rhombohedral Au2CuSn (R3m), -1% isotropic strain within the (10-10) plane | DFT (PBEsol) | density of states within about 0.2 eV of the Fermi energy: 0.348 states/eV per atom | avg. Fermi velocity vF: 9.592 10⁵ m/s | average in-plane stress (σxx + σyy)/2 (tensile > 0): -0.576 GPa
tetragonal LaLuCu2O2Se2 (P4mm), -2.4% [100] uniaxial strain, lateral dimensions fixed | r2SCAN meta-GGA (remark: without LO-TO splitting) | highest Γ-point phonon frequency: 513 cm^-1
rhombohedral Ba2BiTaO6 (R-3) | r2SCAN meta-GGA | V/N: 16 Å3/atom
cubic NiAlGe (F-43m), uniaxial strain ε = +1.6% along [110] | r2SCAN+SOC | V/N: 15 Å3/atom
trigonal WTaS3Se (P3m1) | HSE06 hybrid DFT | density of states within about 0.2 eV of the Fermi energy: 0.363 states/eV per atom
fluorite-type PtAl2 (Fm-3m), -2.4% uniaxial strain along [001] | r2SCAN meta-GGA (remark: without LO-TO splitting) | highest Γ-point phonon frequency: 321 cm^-1
triclinic In2GaAlSb2P2 (P1) | optB86b-vdW (remark: doubtful: it includes the strain energy of another functional's geometry) | E_form: -0.2 eV atom⁻¹
rhombohedral CdAlSbS (R3m) | r2SCAN+rVV10 | calculated band gap: 0.6 eV
Pd2Cu2InSn (I4mm) | HISS | lowest ω_opt(Γ) (< 0 if imaginary): 63.66 cm^-1
FeSeS (Pmn21) | revTPSS | V/N: 15 Å3/atom
tetragonal Be2Cd2STe3 (P-4m2), keeping the Be2Zn2STe3 lattice | HSE06 hybrid DFT | calculated direct band gap: 1.807 eV
hexagonal BaCdOTe (P6_3mc) | mTASK | CBM effective mass: 0.26 m_0
BaAgP (P63/mmc) | HSEsol | calculated band gap: 0.7 eV
TaW2Nb (Pm) | HSE06 hybrid DFT | calculated band gap: 0.0 eV
orthorhombic WSnO4 (Pnna), +0.75% isotropic strain within the (100) plane | r2SCAN+SOC | strain energy: 0.918 meV atom⁻¹ | average in-plane stress (σxx + σyy)/2 (tensile > 0): 1.395 GPa
cubic LuAgZn2 (Fm-3m) | r2SCAN+SOC | V/N: 17 Å3/atom